Simulation summary

| formula | symmetry | case | functional | remark | result | experimental value |
|---|---|---|---|---|---|---|
| Mg2RhAl2In | C2/m | - | r2SCAN | - | density of electronic states g(E) within roughly 0.4 eV on either side of the Fermi level 0.335 states/eV per atom; largest normal-mode wavenumber at the simulation cell's Brillouin-zone center 423.3 cm^-1 | - |
| LaCo2Al | R-3m | lattice fixed to that of LaPd2Al | mBEEF | - | density of electronic states g(E) within roughly 0.2 eV on either side of the Fermi level 0.681 states/eV per atom; Fermi velocity averaged over the Fermi surface 3.482 10⁵ m/s; spin polarization ratio near the Fermi energy -7.50 %; maximum atom-resolved spin moment 1.610 μB | - |
| ordered Ta0.5Nb0.5 | Cmme | - | PET-OMat-S (machine-learned potential) | - | volume per atom 18.3 A^3/atom | - |
| Cs2GeCl5Br | I4mm | ε_[110] = -0.8%, uniaxial | PET-OMat-S (machine-learned potential) | - | volume per atom 33.9 A^3/atom | - |
| CaO2 | C2/c | ε = +3% along [010], all other strain components zero | SOGGA11 | - | relative permittivity ε_r (electronic contribution, averaged over directions) 3.195; directionally averaged long-wavelength refractive index 1.787 | unstrained CaO2 (tetragonal, I4/mmm): refractive index 1.895 (at 589 nm) |
| AgCu4 | I4/m | - | PBEsol | - | ΔH_f 0.07 eV/atom | - |
| ordered Ta0.5Nb1.5Au | Amm2 | - | HSE06 | - | volume per atom 17.5 A^3/atom | - |
| ordered In0.5Al0.5P0.5As0.5 | Pmm2 | ε_[001] = +1.5%, uniaxial | PET-MAD-S 1.6 (machine-learned potential) | - | lowest optical-branch frequency at the BZ center (negative for an imaginary mode) 50.60 cm^-1 | - |
| PtCu2 | C2/m | - | optB88-vdW | - | volume per atom 13.3 A^3/atom | - |
| Y3In3ZrTe8 | R-3m | - | r2SCAN | without LO-TO splitting | maximum zone-center phonon frequency (no LO-TO splitting) 189 cm^-1 | - |
| ordered AlP0.8Sb0.2 | I-4m2 | - | LC-ωPBE | - | volume per atom 21.5 A^3/atom | - |
| Be2Si2PBi3 | C2 | - | PBEsol | - | ΔH_f 0.19 eV/atom | - |
| KTaP2 | I-42d | - | WC | - | electron effective mass 0.69 m_e | - |
| ordered PbSnSeTe0.5S0.5 | Cm | ε_[010] = +1.6%, uniaxial | r2SCAN | without LO-TO splitting | maximum zone-center phonon frequency (no LO-TO splitting) 179 cm^-1 | - |
| BeHg3Te4 | P3m1 | - | HSE06 | - | theoretical band-gap energy 0.43 eV | - |
| Ni2In3 | P-3m1 | ε_[11-20] = -1.6%, uniaxial | r2SCAN | - | a 4.380 angstrom; unit cell dimension c 5.324 angstrom; density 8.772 g/cm3; average nearest-neighbour interatomic distance 2.625 angstrom; d_min(Ni–first shell) 2.618 angstrom; distance from nickel to the furthest atom in its first coordination sphere 2.981 angstrom | unstrained Ni2In3 (δ', D5_13, P-3m1): a = 4.387, c = 5.295 Å |